Computed values

Task: estimate the CCSD(T) with measured sublimation enthalpies result for the net reaction Mo(C6H6)2(gas) + 10 O3(gas) → Mo(solid) + 12 CO2(gas) + 6 H2O(gas).
Answer: ΔH_298K for the reaction -82.67 eV

Task: estimate the r2SCAN molecular dynamics result for one impact of a neutral 35 eV Ar atom on bare amorphous InGaZnO4 (incident along the normal, aimed at a point 0.1 Å from the middle of the widest gap between the top atoms, on a line that passes 1.13 Å from O 1.8 Å below the top and 1.83 Å from Zn 2.4 Å below the top, slab at 0 K, depths below the host's highest atom, negative above it) (remark: one trajectory, not a mean; a learned potential made the glass).
Answer: kinetic energy (KE) of the bombarding particle after 351 fs 1.64 eV

Task: estimate the r2SCAN molecular dynamics result for the recoil ejection of Al from the surface of hydroxylated α-Al2O3(0001), with 15.3 bridging OH per nm² (kick along the outward normal to the Al atom, which has 6 Al-O bonds to the surface and lies 1.76 Å below the highest atom, 1.37 nm² cell at 0 K, one trajectory after a recoil of 8.111 eV, the departing fragment being the kicked atoms with any ligands that hung on them, less any that have broken away) (remark: may be off, as the trajectory didn't conserve energy well).
Answer: sphere-integrated spin magnetization of the escaping fragment at 7.47 fs 0.00 μ_B, sphere-integrated spin magnetization of the escaping fragment at 17.02 fs 0.00 μ_B, sphere-integrated spin magnetization of the escaping fragment at 30.7 fs 0.00 μ_B, sphere-integrated spin magnetization of the escaping fragment at 54.94 fs 0.00 μ_B, sphere-integrated spin magnetization of the escaping fragment at 96.93 fs 0.00 μ_B and sphere-integrated spin magnetization of the escaping fragment at 127.67 fs 0.00 μ_B

Q: What does DD-PBE0 on HSE06 geometries give for the H(i)–H(i) pair in α-quartz GeO2 (P3121, #152) (charge +1, spin 1/2, about C1 symmetry, nucleus: Ge with 4 O at 1.74 to 2.19 Å, with the most spin) (remark: this charge is never the stable one; the isotropic part lacks core polarization)?
A: The isotropic component of the germanium-73 hyperfine tensor is -929 MHz and the anisotropic ⁷³Ge hyperfine coupling constant b (A∥ = a + 2b) is -15.3 MHz.

Task: estimate the harmonic transition-state theory on RPBE//rev-vdW-DF2 result for N2H4* → 2 NH2* on Cp-precovered Ru(10-15) (1.8 Cp/nm²) (surface cell area 1.69 nm²) (remark: any barrier to entering the layer is left out).
Answer: log10 of the reactive sticking coefficient at 300 °C, neglecting site blocking by the layer -0.2

Task: estimate the r2SCAN+rVV10 result for the reaction Si2Cl6 → SiCl3* + SiCl3* (dissociative adsorption; SiCl3 = trichlorosilyl) on pristine InP(110) surface (1.47 nm² surface cell).
Answer: zero-point vibrational contribution to the energy of reaction, with the separated reactants as the zero of energy and the product as the final state 0.01 eV

Task: estimate the PBEsol on r2SCAN+rVV10 geometries result for a wurtzite Al0.86B0.14N(0001) capacitor with Ru(0001) electrodes under short-circuit boundary conditions (8 cation planes across the film, ordered cation sublattice with zigzag chains of the minority species, film's in-plane lattice imposed on hcp Ru, no domain walls) (remark: the same calculation in r2SCAN+rVV10 missed its lab check; an interface reacted; includes any change in the interface's bonding).
Answer: ΔΦB for electrons (P away from electrode − P toward electrode) -0.63 eV

Q: What does r2SCAN+rVV10//rev-vdW-DF2 give for the reaction AlH3(N(CH3)3)* → AlH2(N(CH3)3)* + H* on Al-terminated Al3Ta(110) precovered with 3.6 N(CH3)2 per nm² (surface cell area 1.4 nm²) (remark: the same calculation in rev-vdW-DF2 missed its lab check on clean surfaces' barriers; an adsorbed state may be short-lived; the layer rearranges into a higher form than its reference, and a lower one may exist; only an estimate, as no saddle converged; the top lies below the separated reactants or products)?
A: The activation energy from the adsorbed reactant is -0.27 eV.

Task: estimate the RPBE result for Pt2Si (I4/mmm, #139) (under uniaxial tension along [100], all other stress components relaxed) (remark: the same calculation in r2SCAN missed its lab check; the crystal gives way abruptly).
Answer: ideal tensile strength σ_ideal at the first Cauchy stress maximum 13.3 GPa

Q: What does HSE give for a vacancy of Ga next to interstitial F in wurtzite GaN (P63mc) (net spin 2 μB at charge 0 and 1 μB at charge -1) (remark: the same atoms are lower as another defect; the spin is unsure; such values missed their lab check)?
A: The luminescence band width at 0 K for capture of a hole by the defect with charge -1 is 0.32 eV.

Task: estimate the PBEsol ΔSCF on r2SCAN+rVV10 geometries result for a surface Zn atom (bonded to 3 O, and to N of the adsorbate; 0.1 Å above the adsorbate-free surface's top heavy atom; one of 2 alike) beside the adsorbed product of the step Sn(NMe2)4 → Sn(NMe2)3* + NMe2* on bare wurtzite ZnO(10-10) (coverage 0.75 per nm²) (remark: its lab check passed, but had no case like this; its calibration, in a metal, may not carry over; the product may have lower forms).
Answer: binding energy Eb of the zinc 2p3/2 level with respect to the vacuum level of the surface without adsorbates (calibrated to one measured line) 1025.96 eV

Task: estimate the r²SCAN result for an O atom (bonded to 2 In and 2 Zn; 3.46 Å from the defect) at interstitial H (charge +1; as a hydroxyl; nearest metals Zn at 2.5 Å, Zn at 2.5 Å, Zn at 2.7 Å, Zn at 2.7 Å and In at 2.8 Å) in non-crystalline In-Zn oxide of metal composition In:Zn = 1:2 (remark: such values missed their lab check; a learned potential made the glass).
Answer: ¹⁷O quadrupolar coupling constant C_Q 1.73 MHz and asymmetry ηQ of the quadrupole coupling tensor 0.36

Task: estimate the harmonic transition-state theory on RPBE//rev-vdW-DF2 result for the reaction Al(acac)I2* → AlI2* + acac* on Al/Cu-terminated θ-CuAl2(101) (acac: acetylacetonate) (remark: the path may rise further; only an estimate, as no saddle converged; the reactant is unbound in this method, so this means little).
Answer: 200 °C forward rate constant, log10(k/s⁻¹) 13.0, 300 °C forward rate constant, log10(k/s⁻¹) 13.1 and 400 °C forward rate constant, log10(k/s⁻¹) 13.1

Q: What does DD-r2SCAN give for Te(P) in 3C-GaP (most favourable atomic arrangement for each defect charge) (remark: not checked against measurements)?
A: The relaxation volume ΔV_rel of the +1 charge state, Fermi energy at the valence band edge is 16.2 Å3, the relaxation volume in charge state +1 with the Fermi level at the conduction band minimum is 13.3 Å3, the strain derivative of the defect formation energy, dE_f/dε, for biaxial tension in the (001) plane, q = +1, EF at the VBM is -105 meV/% and the linear coefficient of E_f(ε) for uniaxial stress in the [110] direction, ε > 0 in tension, charge state +1, εF at the VBM is -51 meV/%.

Q: What does harmonic transition-state theory on r2SCAN+rVV10//rev-vdW-DF2 give for the decomposition of Co(CO)3(NO)* to Co(CO)3* + NO* on I-covered Co/Si-terminated CoSi(100) at 4.3 I/nm² (surface cell area 1.17 nm²) (remark: the same calculation in rev-vdW-DF2 missed its lab check on clean surfaces' barriers; any barrier to entering the layer is left out; the slab's lower magnetic state isn't used; may be too fast, as any rise to the separated fragments isn't counted)?
A: The log10 of the reactive sticking coefficient at 300 °C, neglecting site blocking by the layer is 0.0.

Task: estimate the HSE result for the B_Si–H complex near the Si(001)/SiO2 interface (distance from interface 1 into the Si: 0.6 Å) (remark: one site in one model; this method missed its lab check).
Answer: A_iso(29Si) of the atom with the highest spin population, q = -1 -237.8 MHz

Q: What does r²SCAN give for a Zn atom (with a share of the trapped electrons; neighbours O at 1.89 and 1.99 Å; nearest metal Zn at 2.41 Å; 4.13 Å from the defect) at interstitial H (charge -1; as a hydroxyl; nearest metals Ga at 2.4 Å, Ga at 2.6 Å, Zn at 2.6 Å, Zn at 2.8 Å and Zn at 3.0 Å) in non-crystalline Ga-Zn oxide of metal composition Ga:Zn = 1:2 (remark: such values missed their lab check; a learned potential made the glass; metals trap two of the electrons, and in HSE06 such forms are almost never as stable as charge +1)?
A: The ⁶⁷Zn quadrupole coupling C_Q (eQV_zz/h) is 47.6 MHz and the asymmetry ηQ of the quadrupole coupling tensor is 0.41.

Task: estimate the PBEsol ΔSCF on HSE06 geometries result for an O atom (bonded to 3 Ga at 1.86 to 1.95 Å; 2.5 Å from the defect's centre; 6.0 Å into the β-Ga2O3 from the other interface) at an O vacancy (charge 0; 6.0 Å into the β-Ga2O3 from the interface) in a stack of non-crystalline Al2O3 on the (-201) plane of beta-phase Ga2O3 (remark: atoms' shifts narrowly missed their lab check; one small model of the interface; the glass has partly ordered).
Answer: O 1s binding energy shift with respect to the same atom without the defect 0.19 eV, contribution of initial-state effects to the oxygen 1s XPS shift compared with the same atom without the defect 0.36 eV and final-state contribution to the O 1s core-level shift relative to the same atom without the defect -0.17 eV

Q: What does HSE06 on r2SCAN geometries give for an O atom (bonded to 1 In and 1 Ga at 1.79 to 2.01 Å) in amorphous In-Ga-Zn oxide (In:Ga:Zn = 2:3:1) (defect-free, quenched sample 6) (remark: such values missed their lab check; a learned potential made the glass)?
A: The ¹⁷O quadrupolar coupling constant C_Q is -6.68 MHz.

Task: estimate the r²SCAN result for a Zn atom (bonded to 5 O at 1.98 to 2.16 Å) in amorphous In-Ga-Zn oxide (In:Ga:Zn = 1:2:1) (defect-free, quenched sample 5) (remark: such values missed their lab check; a learned potential made the glass).
Answer: ⁶⁷Zn quadrupole coupling C_Q (eQV_zz/h) -13.0 MHz and asymmetry ηQ of the quadrupole coupling tensor 0.62

Task: estimate the RPBE//r2SCAN+rVV10 result for the reaction GaCl3(N2H4)* + 3 H* (on O) → Ga vacancy holding 3 H + GaCl3(N2H4)(g) at a top Ga atom (originally bonded to 3 O) on adsorbate-free β-Ga2O3(010) (1.37 nm² surface cell) (remark: not checked against measurements; a state may be metastable; the surface is metastable, as it has a lower form).
Answer: ΔE_des of the etch product 1.40 eV

Task: estimate the HSE06 on r2SCAN geometries result for an O atom (bonded to 2 In, 1 Ga and 1 Zn at 1.92 to 2.25 Å) in amorphous In-Ga-Zn oxide (In:Ga:Zn = 4:1:1) (defect-free, quenched sample 7) (remark: such values missed their lab check; a learned potential made the glass).
Answer: ¹⁷O quadrupolar coupling constant C_Q -2.47 MHz

Q: What does r²SCAN give for an Pd atom occupying an Ti site in amorphous Ru50Ti50 (averaged over sites) (remark: this method missed its lab check; a learned potential made the glass; only 1 site gave a value; sites were chosen for an easy hop of the host's atom)?
A: The difference in vacancy-mediated diffusion activation energy from Ti self-diffusion, taken as barrier difference less vacancy binding energy is -0.14 eV.

Q: What does r2SCAN+rVV10 give for the reaction Si-O + H2O → Si-OH + H-O of one molecule with one Si-O bond in a-TiSi2O6 (at one 1.66 Å bond of the attacked SiO4 unit, selected for low transition-state energy, the leaving O bridging 1 Si and 1 Ti at an angle of 142°) (remark: this method missed its lab check on reaction energies; a learned potential made the glass; other bonds change too; the search is unsure in glasses with a metal; counted from a lower form of the glass)?
A: The reaction free energy ΔG (T = 25 °C, p = 1 bar for each gas) is -0.22 eV, the reaction free energy ΔG (T = 400 °C, p = 1 bar for each gas) is 0.42 eV and the reaction free energy ΔG (T = 900 °C, p = 1 bar for each gas) is 1.24 eV.